DFT results

At the DFT-r2SCAN level, Cd2Mg6Sn [P-62m] shows a mean atomic volume of 22 Å^3/atom.
At the DFT-r2SCAN level, N3Th2V [Immm] shows an enthalpy of formation of -1.7 eV/atom.
At the DFT-HSE06 level, F6HgZn2 [Pnma] shows a calculated minimum direct energy gap of 4.30 eV.
At the PBE level, the TiN-gated HfO2/SiO2 stack (t_HfO2 = 2.2 nm, t_SiO2 = 0.7 nm, Al ×2 and Zr ×1 in cap plane, VO ×3 in O plane, vacancy ×4 in contact plane) shows a gate-source threshold voltage of 0.523 V, a log₁₀(J_gate) of -7.00 A/cm², a channel carrier density ns of 2.29 10¹²/cm², an effective work function (EWF) of 4.73 eV and a work of separation per unit area of 7.10 J m⁻².
According to r²SCAN+rVV10, AsRhZr [F-43m] has an enthalpy of formation of -1.1 eV/atom.
According to BEEF-vdW, AlCo2Ge2 [P-3m1] has an enthalpy of formation of -0.2 eV/atom.
According to vdW-DF3-opt2, Cl2La2P [R-3m] has a volumetric mass density of 4.44 g/cm^3, an energy relative to competing phases of 3 meV/atom and a density of states at the Fermi energy of 0.34 per eV per atom.
At the PBEsol level, Si(001) + 1 Cl + 1 F + 2 H (structure 100696) shows an energy relative to the starting structure of -2.17 eV.